First-principles data

Formula; System; Theory; Remark; Core-level Ga 2p3/2 binding energy (from the vacuum level of the adsorbate-free surface, calibrated to one measured line) [eV]
bare (10-10) face of GaN; "surface Ga atom (bonded to 3 N, and to Cl of the adsorbate; 0.2 Å below the adsorbate-free surface's top heavy atom) beside intact adsorbed Cl2, 1.01 nm⁻² coverage"; HSE06 ΔSCF on r²SCAN+rVV10 geometries; "its lab check passed, but had no case like this; its calibration, in a metal, may not carry over; at best metastable, as a reacted form is lower"; 1122.27
bare β-Ga2O3(010); "surface Ga atom (bonded to 3 O, and to F of the adsorbate; 0.1 Å below the adsorbate-free surface's top heavy atom; one of 3 alike) beside intact adsorbed MoF6, coverage 0.73 per nm²"; HSE06 ΔSCF on r²SCAN+rVV10 geometries; "its lab check passed, but had no case like this; the surface is metastable, as it has a lower form; partly dissociated, with a bond stretched by over 18%; its calibration, in a metal, may not carry over; at best metastable, as a reacted form is lower; a bond of the surface opens"; 1123.11